First-principles data

At the DFT (PBEsol) level, CdSnO3 (cadmium metastannate) (space group R32, No. 155) shows a formation energy from the elements of -1.46 eV/atom. At the MACE-MPA-0 (machine-learned potential) level, AlGaTlP3 (space group Imm2, No. 44) shows a formation energy from the elements of -0.27 eV/atom. According to PET-OMat-S (machine-learned potential), NbTiCN (space group R3m) has a formation energy from the elements of -1.07 eV/atom. According to DFT-LDA, GaTlSeTe (space group P42/mcm, No. 132) has a formation energy from the elements of -0.43 eV/atom.